Calculated properties

SnMgCaO4 (No. 74), 119Sn Mössbauer spectrum by DFT-r2SCAN => Sn Mössbauer isomer shift with respect to CaSnO3 or SnO2 0.22 mm/s, Sn quadrupole splitting 1.11 mm/s, principal component of the electric field gradient at the tin site -12.5 ×10²¹ V/m², tin electric field gradient (EFG) asymmetry parameter 0.64
Sn3Sc10Te3 (No. 189), 119Sn Mössbauer spectrum by DFT-r2SCAN => Sn Mössbauer isomer shift with respect to CaSnO3 or SnO2 1.76 mm/s, Sn quadrupole splitting -0.76 mm/s, principal component of the electric field gradient at the tin site 8.91 ×10²¹ V/m², tin electric field gradient (EFG) asymmetry parameter 0.41
SnZnAu4Sc2 (No. 166), 119Sn Mössbauer spectrum by DFT-r2SCAN => Sn Mössbauer isomer shift with respect to CaSnO3 or SnO2 1.80 mm/s, Sn quadrupole splitting -0.18 mm/s, principal component of the electric field gradient at the tin site 2.20 ×10²¹ V/m², tin electric field gradient (EFG) asymmetry parameter 0.00
Li2ZnSnSe4 (Pc), 119Sn Mössbauer spectrum by DFT-r2SCAN => Sn Mössbauer isomer shift with respect to CaSnO3 or SnO2 1.54 mm/s, Sn quadrupole splitting -0.08 mm/s, principal component of the electric field gradient at the tin site 0.87 ×10²¹ V/m², tin electric field gradient (EFG) asymmetry parameter 0.66
SnPt3Ca2 (No. 166), 119Sn Mössbauer spectrum by DFT-r2SCAN => Sn Mössbauer isomer shift with respect to CaSnO3 or SnO2 1.46 mm/s, Sn quadrupole splitting 0.12 mm/s, principal component of the electric field gradient at the tin site -1.46 ×10²¹ V/m², tin electric field gradient (EFG) asymmetry parameter 0.00
SnPuNa2S4 (No. 10), 119Sn Mössbauer spectrum by DFT-r2SCAN => Sn Mössbauer isomer shift with respect to CaSnO3 or SnO2 2.90 mm/s, Sn quadrupole splitting -0.12 mm/s, principal component of the electric field gradient at the tin site 1.43 ×10²¹ V/m², tin electric field gradient (EFG) asymmetry parameter 0.26
LaRh2Sn2 (I4/mmm), 119Sn Mössbauer spectrum by DFT-r2SCAN => Sn Mössbauer isomer shift with respect to CaSnO3 or SnO2 1.70 mm/s, Sn quadrupole splitting -0.71 mm/s, principal component of the electric field gradient at the tin site 8.53 ×10²¹ V/m², tin electric field gradient (EFG) asymmetry parameter 0.00
K2SnF6·H2O (Fddd), 119Sn Mössbauer spectrum by DFT-r2SCAN => Sn Mössbauer isomer shift with respect to CaSnO3 or SnO2 -0.26 mm/s, Sn quadrupole splitting -0.37 mm/s, principal component of the electric field gradient at the tin site 4.32 ×10²¹ V/m², tin electric field gradient (EFG) asymmetry parameter 0.36
SnHgNa2Te4 (No. 5), 119Sn Mössbauer spectrum by r2SCAN+rVV10 => Sn Mössbauer isomer shift with respect to CaSnO3 or SnO2 1.78 mm/s, Sn quadrupole splitting -0.32 mm/s, principal component of the electric field gradient at the tin site 3.88 ×10²¹ V/m², tin electric field gradient (EFG) asymmetry parameter 0.05
SnRbH3 (No. 62), 119Sn Mössbauer spectrum by DFT-r2SCAN => Sn Mössbauer isomer shift with respect to CaSnO3 or SnO2 2.14 mm/s, Sn quadrupole splitting 2.00 mm/s, principal component of the electric field gradient at the tin site -24.1 ×10²¹ V/m², tin electric field gradient (EFG) asymmetry parameter 0.07
SnCo6Sc12 (No. 204), 119Sn Mössbauer spectrum by DFT-r2SCAN => Sn Mössbauer isomer shift with respect to CaSnO3 or SnO2 1.62 mm/s, Sn quadrupole splitting 0.00 mm/s
SnMn3C (No. 221), 119Sn Mössbauer spectrum by DFT-r2SCAN => Sn Mössbauer isomer shift with respect to CaSnO3 or SnO2 1.74 mm/s, Sn quadrupole splitting -0.40 mm/s, principal component of the electric field gradient at the tin site 4.84 ×10²¹ V/m², tin electric field gradient (EFG) asymmetry parameter 0.00
SnBiTlS3 (No. 11), 119Sn Mössbauer spectrum by r2SCAN+rVV10 => Sn Mössbauer isomer shift with respect to CaSnO3 or SnO2 3.36 mm/s, Sn quadrupole splitting 1.13 mm/s, principal component of the electric field gradient at the tin site -13.5 ×10²¹ V/m², tin electric field gradient (EFG) asymmetry parameter 0.22
TiSn(PO4)2 (P21/m), 119Sn Mössbauer spectrum by DFT-r2SCAN => Sn Mössbauer isomer shift with respect to CaSnO3 or SnO2 3.57 mm/s, Sn quadrupole splitting 1.87 mm/s, principal component of the electric field gradient at the tin site -22.4 ×10²¹ V/m², tin electric field gradient (EFG) asymmetry parameter 0.19
SnGa2Rh5Ca2 (No. 127), 119Sn Mössbauer spectrum by DFT-r2SCAN => Sn Mössbauer isomer shift with respect to CaSnO3 or SnO2 1.40 mm/s, Sn quadrupole splitting -0.89 mm/s, principal component of the electric field gradient at the tin site 10.8 ×10²¹ V/m², tin electric field gradient (EFG) asymmetry parameter 0.00
In2Ga7Sn (Cmmm), 119Sn Mössbauer spectrum by DFT-r2SCAN => Sn Mössbauer isomer shift with respect to CaSnO3 or SnO2 2.55 mm/s, Sn quadrupole splitting -0.60 mm/s, principal component of the electric field gradient at the tin site 7.03 ×10²¹ V/m², tin electric field gradient (EFG) asymmetry parameter 0.39